Calculated properties

- Zr2MoC [#187]: GGA-PBEsol ΔEf -0.25 eV atom⁻¹
- LaYSbC2 [#107]: r²SCAN ΔEf 0.20 eV atom⁻¹